DFT results

crystal  symmetry  system  method  remark  mean Re-site bond distance (CN = 8) [Å]
RePt3O6  No. 65  on the lattice of MnPt3O6  DFT (r2SCAN)  doubtful  2.158